DFT results

Calculations on W₂Al₂S₇O (space group Imm2) with GGA-PBEsol (remark: doubtful: the cell and its end members may not have kept one structure) yield a formation energy referenced to the Cmmm phases of WAlO₄ and WAlS₄ of 36.65 meV per atom.